formula & space group & case & experiment & theory & remark & result \\
\hline
Ti8C5 & R-3m & - & - & PBEsol & - & electronic DOS in a window of about ±0.4 eV centered on the Fermi energy 0.503 states/eV per atom \\
Te & Cmmm & - & - & PBEsol & - & electronic DOS in a window of about ±0.4 eV centered on the Fermi energy 0.580 states/eV per atom \\
Ge2InSbTe5 & P-3m1 & P-3m1-ordered, unlike-pair fraction 33% & - & r2SCAN+rVV10 & - & electronic DOS in a window of about ±0.4 eV centered on the Fermi energy 0.299 states/eV per atom \\
Cu2NiTi3S8 & R-3m & (0001)-plane biaxial strain: -1.6% & - & LDA & - & electronic DOS in a window of about ±0.4 eV centered on the Fermi energy 0.481 states/eV per atom; maximum atom-resolved spin moment 0.001 Bohr magnetons \\
MoAl5 & P6322 & - & - & LDA & - & electronic DOS in a window of about ±0.4 eV centered on the Fermi energy 0.194 states/eV per atom \\
Ag2CoSnO4 & C2/m & spins ferromagnetic & - & r²SCAN & doubtful & electronic DOS in a window of about ±0.4 eV centered on the Fermi energy 0.073 states/eV per atom; DOS spin polarization near EF -62.82 % \\
Pb11Bi & Pmm2 & -0.8% uniaxial deformation along [001] & - & PBEsol & doubtful & electronic DOS in a window of about ±0.4 eV centered on the Fermi energy 0.464 states/eV per atom \\
B2NAs & Pm & under +1.5% shear between [001] and [010] & - & r2SCAN+D4 & - & electronic DOS in a window of about ±0.4 eV centered on the Fermi energy 0.111 states/eV per atom \\
lacunar spinel Mo4AlS8 & F-43m & - & - & WC & - & electronic DOS in a window of about ±0.4 eV centered on the Fermi energy 0.514 states/eV per atom \\
TaWMo2Si8 & Cmm2 & - & - & PBE+rVV10L & - & electronic DOS in a window of about ±0.4 eV centered on the Fermi energy 0.241 states/eV per atom \\
ordered TiSi0.5Ge0.5 & P21/m & - & - & PBE & - & electronic DOS in a window of about ±0.4 eV centered on the Fermi energy 0.449 states/eV per atom \\
Ta5NbRu6 & C2/m & - & - & WC & - & electronic DOS in a window of about ±0.4 eV centered on the Fermi energy 0.841 states/eV per atom \\
ordered Zr0.5Ti0.5SnTe4 & P2/m & - & - & optB88-vdW & - & electronic DOS in a window of about ±0.4 eV centered on the Fermi energy 0.564 states/eV per atom \\
Ti3MoSe8 & P-6m2 & - & - & rVV10 & doubtful & electronic DOS in a window of about ±0.4 eV centered on the Fermi energy 0.357 states/eV per atom \\
In2Ga3AlP6 & Cm & at 3 GPa & - & r²SCAN & doubtful: the average over energy may be far from the value at the Fermi level itself, and can even change the other way & electronic DOS in a window of about ±0.4 eV centered on the Fermi energy 0.241 states/eV per atom \\
Pt4GeSi3 & P21/m & - & - & PBEsol & - & electronic DOS in a window of about ±0.4 eV centered on the Fermi energy 0.258 states/eV per atom \\
YScTa2Ga4As4 & C222 & -1% uniaxial deformation along [100] & - & PBE & - & electronic DOS in a window of about ±0.4 eV centered on the Fermi energy 0.421 states/eV per atom \\
AuCuSn2 & P-3m1 & (0001)-plane biaxial strain: +3% & - & PBEsol+D3(BJ) & - & electronic DOS in a window of about ±0.4 eV centered on the Fermi energy 0.357 states/eV per atom \\
CdI2-type FeI2 & - & - & ordered moment 3.7 μB (CdI2 type, for Fe) & LDA (VWN) & - & electronic DOS in a window of about ±0.4 eV centered on the Fermi energy 1.193 states/eV per atom; maximum atom-resolved spin moment 3.343 Bohr magnetons \\
HfV3O8 & Pmmm & - & - & optB88-vdW & - & electronic DOS in a window of about ±0.4 eV centered on the Fermi energy 0.542 states/eV per atom; DOS spin polarization near EF 96.06 %; maximum atom-resolved spin moment 1.082 Bohr magnetons \\
Ta6HfC7 & Immm & - & - & r²SCAN & - & electronic DOS in a window of about ±0.4 eV centered on the Fermi energy 0.286 states/eV per atom \\
CoAl & P63/mmc & spins ferromagnetic & - & PBE & - & electronic DOS in a window of about ±0.4 eV centered on the Fermi energy 0.857 states/eV per atom; DOS spin polarization near EF -29.74 %; maximum atom-resolved spin moment 0.627 Bohr magnetons \\
TiMo2NbS8 & P3m1 & +2% biaxial strain in the (0001) plane & - & GFN1-xTB (tight binding) & - & electronic DOS in a window of about ±0.4 eV centered on the Fermi energy 0.465 states/eV per atom; total energy per atom referenced to zero strain 7.497 meV/atom; mean biaxial stress (tension positive) 3.225 GPa \\
pyrochlore Pb2Sb2O7 & - & - & - & PBE & doubtful & electronic DOS in a window of about ±0.4 eV centered on the Fermi energy 0.255 states/eV per atom \\